r2SCAN+U predicts that Cu2MnSbO4 in P-3m1 has a magnetic polarization J of 0.42 T and a spin polarization P at the Fermi energy of 78 %.
r2SCAN meta-GGA gives ScCrZn4 in F-43m a magnetic polarization J of 0.38 T and a spin polarization P at the Fermi energy of -83 %.
r2SCAN+rVV10 gives rhombohedral VU3Rb3S8 in #166 a magnetic polarization J of 0.28 T and a spin polarization P at the Fermi energy of 100 %.
r2SCAN+U predicts that triclinic RaV2P4O14 in #2 has a magnetic polarization J of 0.16 T.
r2SCAN meta-GGA predicts that rhombohedral Pu3CrCs2O12 in #166 has a magnetic polarization J of 0.31 T.
r2SCAN meta-GGA gives tetragonal Mg2ScCa in #123 a magnetic polarization J of 0.031 T and a spin polarization P at the Fermi energy of -13 %.
r2SCAN meta-GGA predicts that Ni9ZnSb2 in P4/mmm has a magnetic polarization J of 0.076 T and a spin polarization P at the Fermi energy of -42 %.
r2SCAN+rVV10 gives monoclinic UK2S3 in #12 a magnetic polarization J of 0.14 T and a spin polarization P at the Fermi energy of 100 %.
r2SCAN+rVV10 predicts that monoclinic PaLiI4 in #12 has a magnetic polarization J of 0.10 T.
r2SCAN+U predicts that orthorhombic Na2CaVO9P2 in #62 has a magnetic polarization J of 0.067 T.
r2SCAN meta-GGA predicts that tetragonal Cr5MgS8 in #119 has a magnetic polarization J of 0.72 T.
r2SCAN meta-GGA gives orthorhombic ZnBa3 in #62 a magnetic polarization J of 0.015 T and a spin polarization P at the Fermi energy of -12 %.
r2SCAN+rVV10 gives monoclinic NpNaRbCl5 in #15 a magnetic polarization J of 0.18 T.
r2SCAN meta-GGA predicts that cubic HgRbFr2F6 in #225 has a magnetic polarization J of 0.052 T.
r2SCAN meta-GGA gives orthorhombic Mn4V3Nb in #47 a magnetic polarization J of 0.18 T and a spin polarization P at the Fermi energy of 18 %.
r2SCAN meta-GGA predicts that hexagonal SnAlEu in #194 has a magnetic polarization J of 1.02 T and a spin polarization P at the Fermi energy of 67 %.